First-principles data

## AlAg (space group I4mm), neutral vacancy on the Ag sublattice (V_Ag) (site 4 of 4), supercell size: 24 atoms, chemical potential limit: Al-rich
r2SCAN meta-GGA results
defect formation energy: 0.69 eV